Calculated properties

Q: What does RPBE at r2SCAN's lattice give for In on Ga's site next to interstitial Be in wurtzite GaN in P63mc (charge +2, Cs symmetry)?
A: The ⟨d(Be–N)⟩ over 3 N neighbors of the defect Be is 1.667 angstrom.